Q: What does r2SCAN+rVV10 give for Sc2YN3 in C2/m (remark: doubtful: it includes the strain energy of another functional's geometry)?
A: The ΔHf is -2.17 eV/atom.